First-principles data

- one Ta adatom on strained Cu(100) (εxx = εyy = +1.5%): transition-state theory on PBEsol with r²SCAN+rVV10's prefactor (remark: not checked against measurements; functionals disagree on its spin; the prefactor is assumed, and may be tenfold off) rate per path of exchange with a surface atom (25 °C) 2.1e+06 s⁻¹, rate per path of exchange with a surface atom (100 °C) 3.3e+07 s⁻¹, rate per path of exchange with a surface atom (250 °C) 8.1e+08 s⁻¹, rate per path of exchange with a surface atom (400 °C) 4.7e+09 s⁻¹
- In adatom on Al(110): transition-state theory on r²SCAN+rVV10 (remark: this method missed its lab check on barriers; the prefactor is assumed, and may be tenfold off) rate per path of exchange with a surface atom (25 °C) 80 s⁻¹, rate per path of exchange with a surface atom (100 °C) 9600 s⁻¹, rate per path of exchange with a surface atom (250 °C) 2.3e+06 s⁻¹, rate per path of exchange with a surface atom (400 °C) 4.7e+07 s⁻¹